Computed values

Calculations on silica (C222_1, #20) (shear strain of +3.6% between the [100] and [010] directions) with GGA-PBEsol yield a calculated electronic band gap of 5.59 eV. When unstrained SiO2 (phase not stated) is measured, the band gap is 9.0 eV (indirect).
With rSCAN, we obtain for 3R-MoS2 (R3m) a calculated electronic band gap of 1.10 eV.
Calculations on InGaAlAs3 (P3m1, #156) (uniaxially strained by +3% along [0001], zero transverse strain) with LDA yield a calculated electronic band gap of 0.00 eV.
Calculations on rock-salt NaF (Fm-3m) (-3% biaxial strain in the (111) plane) with HSE06 yield a calculated electronic band gap of 8.80 eV. In experiments on unstrained NaF (Fm-3m), the band gap is 11.5 eV (approximate value).